Computed values

We ran GW (G₀W₀@r2SCAN) on Ba$_{\mathrm{Sr}}$ in Sr$_{3}$ScRhO$_{6}$ [R$\bar{3}$c] (sublattice concentration 1/12) and found that its computed widest gap near the Fermi level is 4.192 eV and its computed gap between filled and empty levels is 4.192 eV. We ran HSE06 hybrid DFT on a two-dimensional structure of PdZrWSe$_{6}$ and found that its density of states within about 0.4 eV of the Fermi level is 0.162 states/eV per atom. When a neutral C vacancy in Sc2Mn2CSi2 [I4/mmm] (35-atom cell) is calculated with PBEsol+DMFT (remark: doubtful: the result may owe much to the strain of another method's geometry), the largest lasting moment of a d shell in the paramagnet is 0.864 μB and the largest instantaneous moment of a d shell is 2.126 μB. We ran DFT (PBEsol) on CaAsP$_{2}$ [P$\bar{1}$] and found that its computed gap between filled and empty levels is 0.000 eV. When TaMo$_{6}$ [R$\bar{3}$] is calculated with vdW-DF2, the density of states within about 0.4 eV of the Fermi level is 0.585 states/eV per atom. We ran DFT (PBEsol) on a (10$\bar{1}$0)-oriented Sc$_{4}$RhPd$_{2}$Ag surface [R$\bar{3}$m] (5.3 Å thick) and found that its density of states within about 0.2 eV of the Fermi level is 0.773 states/eV per atom. When Va$_{\mathrm{Cl}}$ (q = 0) in a sheet of Ag$_{2}$HfCl$_{6}$ (36-atom simulation cell) is calculated with HSE12, the computed widest gap near the Fermi level is 2.357 eV, the computed gap between filled and empty levels is 1.567 eV, the net spin moment of the cell is 1 μB and the largest spin moment on one atom is 0.234 μB. When Va$_{\mathrm{Au}}$ (q = 0) (next to 8 Au and 4 Nb) in NbAu$_{4}$Ag [P4/mmm] (24-atom simulation cell) is calculated with DFT (PBEsol), the density of states within about 0.4 eV of the Fermi level is 0.534 states/eV per atom. We ran HSE06 hybrid DFT on Pb$_{\mathrm{Mg}}$ in Mg$_{2}$PdAu$_{6}$ [C2/m] (sublattice concentration 1/8) and found that its density of states within about 0.4 eV of the Fermi level is 0.245 states/eV per atom. When a thin film exposing the (100) face of Pd$_{4}$Au$_{5}$ (≈8-Å-thick layer, film plane {110} in the underlying cubic frame) is calculated with DFT-LDA, the work function is 5.39 eV. We ran HISS on a (110)-oriented Cs$_{2}$RbGaF$_{6}$ surface [Fm$\bar{3}$m] (9.7 Å thick) and found that its electron affinity is 1.49 eV. We ran r2SCAN meta-GGA on Ti$_{3}$Nb$_{2}$C$_{4}$ [C2/m] and found that its volume is 11.6 Å³ per atom. When CrCoPt$_{2}$ [I4/mmm] is calculated with optPBE-vdW (remark: not the ground state), the energy of formation is -0.13 eV per atom. When Fe$_{2}$MoMn [Immm] is calculated with GAM (remark: doubtful), the net moment is 1.50 μB per atom. We ran PET-OMAD-S (machine-learned potential) on a (010)-oriented RhZn$_{2}$Ga surface [P2$_{1}$/m] (8.3 Å thick) and found that its surface energy is 1.27 J/m². When Va$_{\mathrm{Se}}$ (q = 0) in ZnCd$_{3}$Se$_{4}$ [P$\bar{4}$3m] (32-atom simulation cell) is calculated with PBE0@PBE, the computed widest gap near the Fermi level is 2.736 eV and the computed gap between filled and empty levels is 2.736 eV.